With r2SCAN, we obtain for Ag on Si's site in CoSi (P213) (remark: not checked against measurements; it's magnetic in only some functionals) a formation energy relative to the most stable Ag site in the extreme Co-rich limit, where a native defect has zero formation energy of 0.00 eV, a formation energy relative to the most stable Ag site in the extreme Si-rich limit, where a native defect has zero formation energy of 1.75 eV and a ΔE$_{f}$ relative to the most stable Ag site (midpoint chemical potentials) of 0.08 eV.